First-principles data

zinc blende GaAs in F-43m, vacancy–Si defect pair (V_Ga–Si_Ga), charge 0, Cs symmetry, atom: the defect's Si, with 4 As as neighbours; DFT-r2SCAN (remark: the ground state's spin is unsure); largest principal self-force constant with all other atoms frozen: 12.2 eV/Å²; middle eigenvalue of the on-site force-constant matrix with all other atoms held fixed: 11.3 eV/Å²; smallest eigenvalue of the on-site force-constant matrix with all other atoms held fixed: 10.8 eV/Å²
o-HfO2 in Pca21, H–Y defect pair (H_i–Y_Hf), charge -2, C1 symmetry, atom: the defect's H, with 2 Hf, 5 O and 1 Y as neighbours; DFT-r2SCAN; largest principal self-force constant with all other atoms frozen: 8.21 eV/Å²; middle eigenvalue of the on-site force-constant matrix with all other atoms held fixed: 5.49 eV/Å²; smallest eigenvalue of the on-site force-constant matrix with all other atoms held fixed: 4.50 eV/Å²; harmonic ZPE(H) − ZPE(D): 68 meV
beta-SiC, Si self-interstitial (Si_i), 3C polytype, charge +3, Td symmetry, atom: the defect's Si, with 4 C and 6 Si as neighbours; DFT-r2SCAN (remark: a nearby empty level may soften the modes too much); largest principal self-force constant with all other atoms frozen: 31.4 eV/Å²; middle eigenvalue of the on-site force-constant matrix with all other atoms held fixed: 29.5 eV/Å²; smallest eigenvalue of the on-site force-constant matrix with all other atoms held fixed: 25.5 eV/Å²
bixbyite Sc2O3, vacancy–Al defect pair (V_Sc–Al_Sc), charge 0, C1 symmetry, atom: the defect's O, with 1 O and 2 Sc as neighbours; DFT-r2SCAN; largest principal self-force constant with all other atoms frozen: 40.1 eV/Å²; middle eigenvalue of the on-site force-constant matrix with all other atoms held fixed: 4.43 eV/Å²; smallest eigenvalue of the on-site force-constant matrix with all other atoms held fixed: 3.75 eV/Å²
zinc-blende InP in F-43m, Mg on In's site next to P on In's site, charge +1, Cs symmetry, atom: the defect's P, with 4 P as neighbours; DFT-r2SCAN (remark: further local modes may be missing); largest principal self-force constant with all other atoms frozen: 12.6 eV/Å²; middle eigenvalue of the on-site force-constant matrix with all other atoms held fixed: 11.6 eV/Å²; smallest eigenvalue of the on-site force-constant matrix with all other atoms held fixed: 11.4 eV/Å²
zinc blende GaP in F-43m, O substituting for P (O_P), charge -1, Cs symmetry, atom: the defect's O, with 3 Ga as neighbours; DFT-r2SCAN; largest principal self-force constant with all other atoms frozen: 15.5 eV/Å²; middle eigenvalue of the on-site force-constant matrix with all other atoms held fixed: 7.56 eV/Å²; smallest eigenvalue of the on-site force-constant matrix with all other atoms held fixed: 2.19 eV/Å²
zinc blende AlAs, vacancy–C defect pair (V_As–C_As), charge +2, Cs symmetry, atom: the defect's C, with 4 Al as neighbours; DFT-r2SCAN (remark: the structure may be metastable in r2SCAN); largest principal self-force constant with all other atoms frozen: 18.0 eV/Å²; middle eigenvalue of the on-site force-constant matrix with all other atoms held fixed: 14.5 eV/Å²; smallest eigenvalue of the on-site force-constant matrix with all other atoms held fixed: 12.2 eV/Å²
hexagonal La2O3 in P-3m1, Si on La's site next to a vacancy of O, charge +2, at a 6-fold site of O, C1 but nearly Cs symmetry, atom: the defect's Si, with 4 O as neighbours; DFT-r2SCAN; largest principal self-force constant with all other atoms frozen: 42.4 eV/Å²; middle eigenvalue of the on-site force-constant matrix with all other atoms held fixed: 41.8 eV/Å²; smallest eigenvalue of the on-site force-constant matrix with all other atoms held fixed: 33.8 eV/Å²
zircon-type HfSiO4, vacancy–P defect pair (V_Si–P_Si), charge 0, C1 symmetry, atom: the defect's O, with 1 O and 2 Hf as neighbours; DFT-r2SCAN; largest principal self-force constant with all other atoms frozen: 42.8 eV/Å²; middle eigenvalue of the on-site force-constant matrix with all other atoms held fixed: 14.8 eV/Å²; smallest eigenvalue of the on-site force-constant matrix with all other atoms held fixed: 4.11 eV/Å²
bixbyite In2O3, N–N defect pair (N_O–N_O), charge +1, C2 symmetry, atom: the other of the defect's two N, with 1 N, 3 In and 1 O as neighbours; DFT-r2SCAN; largest principal self-force constant with all other atoms frozen: 27.8 eV/Å²; middle eigenvalue of the on-site force-constant matrix with all other atoms held fixed: 9.82 eV/Å²; smallest eigenvalue of the on-site force-constant matrix with all other atoms held fixed: 9.60 eV/Å²
monoclinic Ga2O3, Li substituting for Ga (Li_Ga), charge +1, at a 4-fold site of Ga, Cs symmetry, atom: the defect's Li, with 4 O as neighbours; DFT-r2SCAN (remark: the ground state's spin is unsure); largest principal self-force constant with all other atoms frozen: 7.99 eV/Å²; middle eigenvalue of the on-site force-constant matrix with all other atoms held fixed: 6.58 eV/Å²; smallest eigenvalue of the on-site force-constant matrix with all other atoms held fixed: 4.85 eV/Å²
wurtzite GaN, Be–Be defect pair (Be_Ga–Be_Ga), charge -1, Cs symmetry, atom: the defect's Be with the shorter distance to its nearest N, with 3 N as neighbours; DFT-r2SCAN; largest principal self-force constant with all other atoms frozen: 14.7 eV/Å²; middle eigenvalue of the on-site force-constant matrix with all other atoms held fixed: 13.8 eV/Å²; smallest eigenvalue of the on-site force-constant matrix with all other atoms held fixed: 6.72 eV/Å²
wurtzite AlN in P63mc, C on N's site next to Y on Al's site, charge +3, C1 symmetry, atom: the defect's C, with 1 N, 2 Al and 1 Y as neighbours; DFT-r2SCAN (remark: the structure may be metastable in r2SCAN); largest principal self-force constant with all other atoms frozen: 34.1 eV/Å²; middle eigenvalue of the on-site force-constant matrix with all other atoms held fixed: 22.3 eV/Å²; smallest eigenvalue of the on-site force-constant matrix with all other atoms held fixed: 9.20 eV/Å²
h-BN, C–Al defect pair (C_B–Al_B), at the measured lattice, charge -1, C1 symmetry, atom: the defect's C, with 3 N as neighbours; DFT-r2SCAN (remark: the defect's name may not fit its relaxed structure); largest principal self-force constant with all other atoms frozen: 72.0 eV/Å²; middle eigenvalue of the on-site force-constant matrix with all other atoms held fixed: 55.8 eV/Å²; smallest eigenvalue of the on-site force-constant matrix with all other atoms held fixed: 18.5 eV/Å²
2H-WS2 in P63/mmc, N on S's site, 2H polytype, at the measured lattice, charge -1, C3v symmetry, atom: the defect's N, with 3 W as neighbours; DFT-r2SCAN; largest principal self-force constant with all other atoms frozen: 17.4 eV/Å²; middle eigenvalue of the on-site force-constant matrix with all other atoms held fixed: 17.2 eV/Å²; smallest eigenvalue of the on-site force-constant matrix with all other atoms held fixed: 16.9 eV/Å²
ZnTe in F-43m, vacancy–Al defect pair (V_Te–Al_Zn), charge +1, Cs symmetry, atom: the defect's Al, with 1 Zn and 3 Te as neighbours; DFT-r2SCAN (remark: the structure may be metastable in r2SCAN); largest principal self-force constant with all other atoms frozen: 6.55 eV/Å²; middle eigenvalue of the on-site force-constant matrix with all other atoms held fixed: 6.52 eV/Å²; smallest eigenvalue of the on-site force-constant matrix with all other atoms held fixed: 4.80 eV/Å²
monoclinic ZrO2, N–N defect pair (N_O–N_O), charge +2, at a 3-fold site of O, C1 symmetry, atom: one of the defect's two N, with 1 N and 3 Zr as neighbours; DFT-r2SCAN (remark: the ground state's spin is unsure); largest principal self-force constant with all other atoms frozen: 56.8 eV/Å²; middle eigenvalue of the on-site force-constant matrix with all other atoms held fixed: 11.5 eV/Å²; smallest eigenvalue of the on-site force-constant matrix with all other atoms held fixed: 8.39 eV/Å²
θ-Al2O3, vacancy–N defect pair (V_Al–N_O), charge +4, at a 3-fold site of O, Cs symmetry, atom: the defect's N, with 3 O as neighbours; DFT-r2SCAN (remark: the structure may be metastable in r2SCAN); largest principal self-force constant with all other atoms frozen: 77.5 eV/Å²; middle eigenvalue of the on-site force-constant matrix with all other atoms held fixed: 76.9 eV/Å²; smallest eigenvalue of the on-site force-constant matrix with all other atoms held fixed: 22.7 eV/Å²
zinc-blende ZnSe in F-43m, Cl on Se's site next to N on Se's site, charge 0, Cs symmetry, atom: the defect's N, with 4 Zn as neighbours; DFT-r2SCAN; largest principal self-force constant with all other atoms frozen: 16.6 eV/Å²; middle eigenvalue of the on-site force-constant matrix with all other atoms held fixed: 14.1 eV/Å²; smallest eigenvalue of the on-site force-constant matrix with all other atoms held fixed: 12.5 eV/Å²
MgO in Fm-3m, N substituting for O (N_O), charge +4, Cs symmetry, atom: the defect's N, with 2 O and 4 Mg as neighbours; DFT-r2SCAN; largest principal self-force constant with all other atoms frozen: 30.9 eV/Å²; middle eigenvalue of the on-site force-constant matrix with all other atoms held fixed: 20.7 eV/Å²; smallest eigenvalue of the on-site force-constant matrix with all other atoms held fixed: 17.6 eV/Å²
molybdenite (MoS2) in P63/mmc, O–N defect pair (O_S–N_S), 2H polytype, at the measured lattice, charge -1, C3v symmetry, atom: the defect's O, with 3 Mo and 1 N as neighbours; DFT-r2SCAN; largest principal self-force constant with all other atoms frozen: 20.1 eV/Å²; middle eigenvalue of the on-site force-constant matrix with all other atoms held fixed: 10.9 eV/Å²; smallest eigenvalue of the on-site force-constant matrix with all other atoms held fixed: 10.8 eV/Å²
2H-WSe2 in P63/mmc, vacancy of Se next to interstitial H, 2H polytype, at the measured lattice, charge 0, Cs symmetry, atom: the defect's H, with 2 W as neighbours; DFT-r2SCAN; largest principal self-force constant with all other atoms frozen: 5.30 eV/Å²; middle eigenvalue of the on-site force-constant matrix with all other atoms held fixed: 5.04 eV/Å²; smallest eigenvalue of the on-site force-constant matrix with all other atoms held fixed: 0.66 eV/Å²; harmonic ZPE(H) − ZPE(D): 50 meV
wurtzite ZnO, Al–Ag defect pair (Al_Zn–Ag_Zn), charge +1, C1 symmetry, atom: the defect's Al, with 4 O as neighbours; DFT-r2SCAN; largest principal self-force constant with all other atoms frozen: 28.0 eV/Å²; middle eigenvalue of the on-site force-constant matrix with all other atoms held fixed: 24.7 eV/Å²; smallest eigenvalue of the on-site force-constant matrix with all other atoms held fixed: 23.5 eV/Å²
alpha-Ge, Si–Si defect pair (Si_Ge–Si_Ge), at the measured lattice, charge 0, D3d symmetry, atom: one of the defect's two Si, with 1 Si and 3 Ge as neighbours; DFT-r2SCAN; largest principal self-force constant with all other atoms frozen: 12.8 eV/Å²; middle eigenvalue of the on-site force-constant matrix with all other atoms held fixed: 12.2 eV/Å²; smallest eigenvalue of the on-site force-constant matrix with all other atoms held fixed: 12.2 eV/Å²
cubic Y2O3 in Ia-3, N on O's site, charge +2, C1 symmetry, atom: the defect's N, with 1 O and 3 Y as neighbours; DFT-r2SCAN; largest principal self-force constant with all other atoms frozen: 30.6 eV/Å²; middle eigenvalue of the on-site force-constant matrix with all other atoms held fixed: 8.87 eV/Å²; smallest eigenvalue of the on-site force-constant matrix with all other atoms held fixed: 2.93 eV/Å²
diamond (C), O–N defect pair (O_C–N_C), charge 0, Cs symmetry, atom: the defect's N, with 3 C as neighbours; DFT-r2SCAN; largest principal self-force constant with all other atoms frozen: 50.8 eV/Å²; middle eigenvalue of the on-site force-constant matrix with all other atoms held fixed: 50.2 eV/Å²; smallest eigenvalue of the on-site force-constant matrix with all other atoms held fixed: 30.0 eV/Å²